First-principles data

Q: What does LDA give for Ni₂Ti₂SiGe [Pmn2₁]?
A: The formation energy is -0.82 eV per atom.

Q: What does PBE give for L10 AgAu [P4/mmm]?
A: The formation energy is -0.07 eV per atom.
As measured, Ag0.5Au0.5 (alloy, Fm-3m) has a formation enthalpy of -0.95 kcal/mol, or -0.0412 eV/atom (solid solution).

Q: What does PBE+D3(BJ) give for a two-dimensional crystal of ordered SnS₀.₆Se₁.₄ [Cm] (2-layer-thick film) (remark: doubtful)?
A: The electron affinity is 5.30 eV.

Q: What does PBEsol give for Ga₂AlLi₃S₃Se₃(010) surface [Cm] (11.0 Å thin film)?
A: The electron affinity is 3.78 eV.

Q: What does PBE+D3(BJ) give for a two-dimensional crystal of 1T'-MoTe₂ (2-layer-thick film)?
A: The density of states within about 0.2 eV of the Fermi level is 0.306 states/eV per atom.

Task: estimate the PBE result for orthorhombic CoMnSi(100) surface [Pnma] (11.4 Å thin film).
Answer: surface energy 2.16 J/m²

Task: estimate the r2SCAN result for ordered Hf₀.₅Zr₀.₅N [P4/mmm].
Answer: bulk modulus 277 GPa

Q: What does PBEsol give for Li substituting for Na (9-fold site) in Na6S5O [P3] (1 in 18)?
A: The substitution energy is -0.17 eV.

Q: What does PET-OMat-S (machine-learned potential) give for a two-dimensional crystal of ordered GeTe₀.₅Se₀.₅?
A: The energy of mixing from GeSe and GeTe as such sheets is 9.331 meV/atom.

Q: What does PBEsol give for SnCa₃H₂(110) surface [Cmcm] (13.8 Å thin film) (remark: doubtful: the gap is so narrow that the bands may be crossed or inverted)?
A: The calculated smallest direct gap is 0.147 eV.

Task: estimate the PBEsol result for a neutral N vacancy (site 3 of 3) in Hf3Zr3CN5 [P2/m] (24-atom cell, from the pure elements).
Answer: formation energy 3.37 eV

Task: estimate the PET-MAD-S 1.6 (machine-learned potential) result for Cd₈Se₃STe₄ [P3m1].
Answer: volume 31.5 Å³ per atom

Task: estimate the r2SCAN+D4 result for MgS₂(11-20) surface [R-3m] (15.9 Å thin film) (remark: doubtful: it includes the strain energy of another functional's geometry).
Answer: surface energy 0.77 J/m²

Task: estimate the PBE result for Li₄SiCPN₃ [Amm2] (remark: doubtful: it includes the strain energy of another functional's geometry).
Answer: formation energy -0.34 eV per atom

Q: What does PBE give for 3C-AlN(110) surface (4.6 Å thin film)?
A: The electron affinity is 3.53 eV.
Measurements on AlN (wurtzite, P63mc) find an electron affinity of 1.9 eV (298 K).

Q: What does r2SCAN+rVV10 give for a sheet of 2H-SnS2 [P-3m1] (4 layers)?
A: The ionization energy is 6.94 eV.
Experiment gives SnS2 (P-3m1) an ionisation energy of 6.54 eV.

Task: estimate the PBE result for IrAl(11-20) surface [R-3m] (4.2 Å thin film).
Answer: calculated band gap 0.00 eV

Task: estimate the PBEsol result for a neutral H interstitial in HfTi4N5 [R-3m] (40-atom cell, from the pure elements).
Answer: formation energy 1.88 eV

Q: What does LDA give for a two-dimensional crystal of Ti₂HgZnO₄Cl₄ (remark: doubtful)?
A: The ionization energy is 7.71 eV.

Task: estimate the HSEsol result for a two-dimensional crystal of BiSbTe₃ [R3m] (3-layer-thick film).
Answer: calculated band gap 0.66 eV

Q: What does AM05 give for NiSi₂ [Fm-3m]?
A: The density of states within about 0.2 eV of the Fermi level is 0.303 states/eV per atom and the mean Fermi velocity is 6.870 10⁵ m/s.

Q: What does optB86b-vdW give for Fe₂MoB₄(001) surface [Immm] (18.8 Å thin film)?
A: The magnetic moment is 0.28 μB per atom.

Task: estimate the r2SCANh result for the (110) surface of Sc2AlN3 [I4/mmm] (8.8 Å film).
Answer: calculated band gap 1.85 eV

Q: What does PBE give for NiCoSi₂(100) surface [Pmn2₁] (9.5 Å thin film)?
A: The mean distance to the nearest neighbour is 2.248 Å, the distance between the film's outermost nuclei is 7.738 Å and the shortest distance between two atoms is 2.198 Å.

Task: estimate the PBE+D3(BJ) result for a two-dimensional crystal of Ga₃P₃H₂ [R3m] (2-layer-thick film) (remark: doubtful).
Answer: ionization energy 2.75 eV

Q: What does r2SCAN0 give for Ga2AlAsSb2 [P21] (remark: doubtful)?
A: The calculated widest gap near the Fermi level is 1.531 eV and the calculated gap between filled and empty levels is 1.531 eV.

Q: What does PBEsol give for CuAuSb₂ [P-3m1]?
A: The formation energy is -0.04 eV per atom.

Q: What does optB86b-vdW give for the (001) surface of Ti2NbN3 [I4/mmm] (19.4 Å film)?
A: The work function is 3.48 eV.

Task: estimate the WC result for the (001) surface of BiS2 [C2/m] (4.4 Å film).
Answer: calculated smallest direct gap 1.511 eV

Task: estimate the PBE result for ordered In₀.₅Ga₀.₅P [Cm].
Answer: elastic Debye temperature 347.3 K

Q: What does PBE give for Pb₁₂S₁₀TeSe [C2/m]?
A: The hole mass (harmonic mean over directions) is 0.141 m_e and the energy of mixing from Pb6S5Se and Pb6S5Te in the P2/m structure is 1.045 meV/atom.

Q: What does rVV10 give for a two-dimensional crystal of PtSn₂S₃Se₃ [Cm] (1L) (remark: doubtful)?
A: The ionization energy is 5.78 eV.